First-principles data

rev-vdW-DF2 gives the surface reaction NH₂* + O* ⟶ NH* + OH* on the Ir(100) slab a nitrogen-hydrogen distance in the activated complex (bond being broken) of 1.49 Å, a hydrogen-oxygen distance in the activated complex (bond being formed) of 1.07 Å, a ν_imag of the transition state (magnitude, slab frozen) of 187 cm-1, a net Bader charge of the adsorbate at the transition state of -0.95 e and a zero-point energy contribution to the forward activation barrier of -0.11 eV.

rev-vdW-DF2 predicts that *(CH₃)₃CNH₂ → *(CH₃)₃CNH + *H on CO*-precovered Mo(110), 10.7 CO* nm⁻² (surface cell area 1.12 nm²) has a nitrogen-hydrogen distance in the activated complex (bond being broken) of 1.49 Å, a ν_imag of the transition state (magnitude, slab frozen) of 1290 cm-1, a net Bader charge of the adsorbate at the transition state of -0.14 e and a zero-point energy contribution to the forward activation barrier of -0.16 eV.

rev-vdW-DF2 gives CH₂CCHNH₂* → CH₂CCHNH* + H* on θ-CuAl₂(101) (Al/Cu-terminated) a nitrogen-hydrogen distance in the activated complex (bond being broken) of 1.52 Å, a ν_imag of the transition state (magnitude, slab frozen) of 1139 cm-1, a net Bader charge of the adsorbate at the transition state of -1.84 e and a zero-point energy contribution to the forward activation barrier of -0.23 eV.